DFT results

Sn3Au3Ca(010) slab (P21/m, monoclinic), 7.0 Å thick by GGA-PBEsol → work function 4.09 eV
Cu5Pd6Ge(010) slab (Cmmm, orthorhombic), 12.6 Å thick by r²SCAN → work function 4.76 eV
AlAsO4(100) slab (Cmmm, orthorhombic), 12.0 Å thick by vdW-DF3-opt1 → work function 7.93 eV
NiCuSrP2(100) slab (I-4m2, tetragonal), 8.0 Å thick by HSE → work function 3.51 eV